compound, symmetry, theory, result, experiment
Sr3Cr2TiO9, "C2, no. 5", r2SCAN+U and PBEsol+U, ε_inf 9.84; lattice contribution to the permittivity ε_latt 64.7; real part of the refractive index 3.14; birefringence magnitude 0.811; below-bandgap Fresnel reflectance 0.267; optical polarizability 30.5 Å³ per formula unit, -
CaSi6N8, Imm2, r2SCAN, ε_inf 4.26; real part of the refractive index 2.06; birefringence magnitude 0.049; below-bandgap Fresnel reflectance 0.121; optical polarizability 21.8 Å³ per formula unit; largest ωLO among the polar modes 1164 cm-1, -
TeO3, P6322, r2SCAN, ε_inf 4.95; lattice contribution to the permittivity ε_latt 8.23; real part of the refractive index 2.22; birefringence magnitude 0.052; below-bandgap Fresnel reflectance 0.144; optical polarizability 5.95 Å³ per formula unit, -
marinite Li2Co(SO4)2, -, r2SCAN+U and HSE06, ε_inf 2.49; lattice contribution to the permittivity ε_latt 3.31; real part of the refractive index 1.58; birefringence magnitude 0.013; below-bandgap Fresnel reflectance 0.050; optical polarizability 11.9 Å³ per formula unit, -
Ca2Al2SiO7, "P21, no. 4", HSE06, ε_inf 2.74; real part of the refractive index 1.66; birefringence magnitude 0.010; below-bandgap Fresnel reflectance 0.061; optical polarizability 13.1 Å³ per formula unit, "Ca2Al2SiO7 (gehlenite, P-421m): refractive index 1.669 (at 589 nm), size of the birefringence 0.011 (at 589 nm, approximate value)"
CsI2Br, Pnma, HSE06, ε_inf 3.98; real part of the refractive index 1.99; birefringence magnitude 0.541; below-bandgap Fresnel reflectance 0.110; optical polarizability 20.2 Å³ per formula unit, -
paraelectric hexagonal YMnO3, "P63/mmc, no. 194", r2SCAN+U and HSE06, ε_inf 4.56; lattice contribution to the permittivity ε_latt 25.7; real part of the refractive index 2.13; birefringence magnitude 0.016; below-bandgap Fresnel reflectance 0.131; optical polarizability 8.10 Å³ per formula unit, "YMnO3 (hexagonal, P63cm): refractive index 4 (far infrared, 15 to 50 cm-1, far-infrared transmission)"
CaSnVO5, "C2/c, no. 15", HSE06, ε_inf 3.81; real part of the refractive index 1.95; birefringence magnitude 0.118; below-bandgap Fresnel reflectance 0.104; optical polarizability 12.1 Å³ per formula unit, -
Cs2I3O8(IO3), "P63, no. 173", HSE06, ε_inf 3.43; real part of the refractive index 1.85; birefringence magnitude 0.119; below-bandgap Fresnel reflectance 0.089; optical polarizability 34.3 Å³ per formula unit, -
Na5TbMo4O16, "I41/a, no. 88", r2SCAN, ε_inf 3.13; lattice contribution to the permittivity ε_latt 4.50; real part of the refractive index 1.77; birefringence magnitude 0.015; below-bandgap Fresnel reflectance 0.077; optical polarizability 36.5 Å³ per formula unit, -
Ag3NbTe2S2, "Cmm2, no. 35", r2SCAN and r2SCAN+rVV10, ε_inf 6.12; lattice contribution to the permittivity ε_latt 0.42; real part of the refractive index 2.47; birefringence magnitude 0.167; below-bandgap Fresnel reflectance 0.180; optical polarizability 35.0 Å³ per formula unit, -
K3Co2F7, "C2, no. 5", r2SCAN+U and HSE06, ε_inf 2.14; lattice contribution to the permittivity ε_latt 4.60; real part of the refractive index 1.46; birefringence magnitude 0.008; below-bandgap Fresnel reflectance 0.035; optical polarizability 11.5 Å³ per formula unit, -
YBi2ScO6, "R3, no. 146", HSE06, ε_inf 4.86; real part of the refractive index 2.20; birefringence magnitude 0.043; below-bandgap Fresnel reflectance 0.141; optical polarizability 19.9 Å³ per formula unit, -
LiNb3O8, "P21/c, no. 14", r2SCAN, ε_inf 5.16; lattice contribution to the permittivity ε_latt 29.2; real part of the refractive index 2.27; birefringence magnitude 0.105; below-bandgap Fresnel reflectance 0.151; optical polarizability 19.1 Å³ per formula unit, -
Hg2BeTe3, "Cmc21, no. 36", r2SCAN and r2SCAN+rVV10, ε_inf 10.2; lattice contribution to the permittivity ε_latt 5.63; real part of the refractive index 3.20; birefringence magnitude 0.088; below-bandgap Fresnel reflectance 0.274; optical polarizability 32.3 Å³ per formula unit, -
C8H8Cl2CoN2S2, "C2/c, no. 15", r2SCAN+rVV10 and HSE06, ε_inf 3.51; lattice contribution to the permittivity ε_latt 1.30; real part of the refractive index 1.87; birefringence magnitude 0.518; below-bandgap Fresnel reflectance 0.092; optical polarizability 30.7 Å³ per formula unit, -
Sc4Ti3O12, P1, HSE06, ε_inf 4.85; real part of the refractive index 2.20; birefringence magnitude 0.070; below-bandgap Fresnel reflectance 0.141; optical polarizability 27.3 Å³ per formula unit, -
PdInF6, "P-1, no. 2", HSE06, ε_inf 2.77; real part of the refractive index 1.66; birefringence magnitude 0.058; below-bandgap Fresnel reflectance 0.062; optical polarizability 9.61 Å³ per formula unit, -
Sr2LaSbO6, "R-3, no. 148", r2SCAN, ε_inf 3.76; lattice contribution to the permittivity ε_latt 15.8; real part of the refractive index 1.94; birefringence magnitude 0.041; below-bandgap Fresnel reflectance 0.102; optical polarizability 17.4 Å³ per formula unit, -
RuOCl2, "Immm, no. 71", r2SCAN+rVV10 and HSE06, ε_inf 12.7; lattice contribution to the permittivity ε_latt 12.0; real part of the refractive index 3.56; birefringence magnitude 3.278; below-bandgap Fresnel reflectance 0.315; optical polarizability 13.8 Å³ per formula unit, -
Ba2FeScO6, "Fm-3m, no. 225", r2SCAN+U and HSE06, ε_inf 6.32; lattice contribution to the permittivity ε_latt 37.5; real part of the refractive index 2.51; birefringence magnitude 0.000; below-bandgap Fresnel reflectance 0.186; optical polarizability 19.6 Å³ per formula unit, -
Sr2ZnSnO5, Cmc21, r2SCAN, ε_inf 3.87; lattice contribution to the permittivity ε_latt 10.6; real part of the refractive index 1.97; birefringence magnitude 0.104; below-bandgap Fresnel reflectance 0.106; optical polarizability 14.4 Å³ per formula unit, -
MgNiCoF6, "P-31c, no. 163", r2SCAN+U and HSE06, ε_inf 2.29; lattice contribution to the permittivity ε_latt 3.10; real part of the refractive index 1.51; birefringence magnitude 0.024; below-bandgap Fresnel reflectance 0.042; optical polarizability 7.10 Å³ per formula unit, -
AgBC4N4, P-43m, r2SCAN, ε_inf 2.44; lattice contribution to the permittivity ε_latt 0.69; real part of the refractive index 1.56; birefringence magnitude 0.000; below-bandgap Fresnel reflectance 0.048; optical polarizability 14.6 Å³ per formula unit, -
Li3CeSb2, "P-3m1, no. 164", HSE06, ε_inf 12.4; real part of the refractive index 3.53; birefringence magnitude 0.032; below-bandgap Fresnel reflectance 0.312; optical polarizability 25.9 Å³ per formula unit, -
VOF, "P21, no. 4", r2SCAN+U and HSE06, ε_inf 4.12; lattice contribution to the permittivity ε_latt 7.88; real part of the refractive index 2.03; birefringence magnitude 0.162; below-bandgap Fresnel reflectance 0.115; optical polarizability 4.01 Å³ per formula unit, -
BiFe2InO6, "R3, no. 146", r2SCAN+U and HSE06, ε_inf 5.89; lattice contribution to the permittivity ε_latt 21.5; real part of the refractive index 2.43; birefringence magnitude 0.135; below-bandgap Fresnel reflectance 0.173; optical polarizability 17.6 Å³ per formula unit, -
BaCa2MnSe4, Cmcm, HSE06, ε_inf 5.22; real part of the refractive index 2.28; birefringence magnitude 0.025; below-bandgap Fresnel reflectance 0.153; optical polarizability 30.6 Å³ per formula unit, -
AgBi(SO4)2, "R-3, no. 148", HSE06, ε_inf 3.31; real part of the refractive index 1.82; birefringence magnitude 0.021; below-bandgap Fresnel reflectance 0.085; optical polarizability 16.2 Å³ per formula unit, -
Ba7Ca2Mn3V2O20, R-3m, HSE06, ε_inf 3.94; real part of the refractive index 1.98; birefringence magnitude 0.093; below-bandgap Fresnel reflectance 0.109; optical polarizability 59.9 Å³ per formula unit, -
Zr2Ni2AlBi, "I-42d, no. 122", r2SCAN, ε_inf 20.7; lattice contribution to the permittivity ε_latt 5.86; real part of the refractive index 4.55; birefringence magnitude 0.023; below-bandgap Fresnel reflectance 0.409; optical polarizability 23.4 Å³ per formula unit, -
SbSeI, "Pnma, no. 62", r2SCAN and r2SCAN+rVV10, ε_inf 9.77; lattice contribution to the permittivity ε_latt 52.5; real part of the refractive index 3.13; birefringence magnitude 0.914; below-bandgap Fresnel reflectance 0.265; optical polarizability 17.1 Å³ per formula unit, -